Calculated properties

one adsorbed Si atom on an Hf(0001) substrate was studied in PBEsol, where its nearest-neighbor Hf distance at the lowest-energy site equals 2.62 angstrom, its zad − z_top(clean) at the lowest-energy site equals 1.85 angstrom, its absolute Hirshfeld spin moment of the adatom at its most stable site equals 0.00 μ_B and its hcp−fcc hollow-site energy difference equals -0.162 eV.